Crystal  Case  Method  Remark  Result
amorphous Al2O3 surface bearing 7.2 OH groups per nm²  HfCl4 adsorbed on a full inhibitor layer of acetylacetone (enol) (bound by Hacac + OH* → C5H7O2* + H2O; 3.6 per nm²), lateral cell area: 1.11 nm²  ωB97M-V//r2SCAN+rVV10  not checked against measurements; one patch of a glass that a learned potential made; the slab has a lower form  molecular E_ads, negative for exothermic adsorption -1.74 eV
one bismuth atom on free-standing monolayer 1H-MoSe2 with a vacancy of one molybdenum and three of its selenium neighbours (cut from the upper face)  -  RPBE on r2SCAN+rVV10 geometries  not checked against measurements; leaving the opening costs more  activation energy for passing through the sheet from above, starting from the landing site 1.24 eV; Ea for penetration of the sheet from below, from the landing site 1.19 eV
reaction Al(EtCp)I2* → AlI2* + (EtCp)* on Al/Ir-terminated IrAl(110)  -  harmonic transition-state theory on r2SCAN+rVV10//rev-vdW-DF2  the same calculation in rev-vdW-DF2 missed its lab check on barriers; the barrier may be too low, as DFT didn't follow the whole path; the barrier may be far too high, as the path may not begin at the reactant's lowest pose  log10 of the forward rate constant in s⁻¹ at 200 °C 1.7; log10 of the forward rate constant in s⁻¹ at 300 °C 3.7; log10 of the forward rate constant in s⁻¹ at 400 °C 5.1; log10(k_rev/s⁻¹) at 300 °C, per site at unit coverages 5.4; base-10 logarithm of the reactive sticking coefficient at 300 °C 0.0
the gas-phase dissociative ionization e⁻ + Ir(Me-amd)(CO) → Ir(Me-amd)⁺ + CO + 2 e⁻  Me-amd: N,N'-dimethylacetamidinato  PBE0-D3(BJ)//ωB97X-D3(BJ)  not checked against measurements  Eth (thermochemical, 0 K) 9.34 eV